Computed values

DFT (PBEsol) run on NbTe4 (niobium tetratelluride) (P4/mcc) finished: single-crystal elastic constant C44 = 11.64 GPa
PET-MAD-S 1.6 (machine-learned potential) run on GaIn2P3 (I-4m2) finished: single-crystal elastic constant C44 = 49.47 GPa, Poisson's ratio (Hill) = 0.271, calculated Vickers hardness (empirical relation) = 5.589 GPa, longitudinal wave velocity of the polycrystalline aggregate = 5.085 km/s, transverse elastic wave velocity in the polycrystal = 2.848 km/s, elastic Debye temperature θD = 328.1 K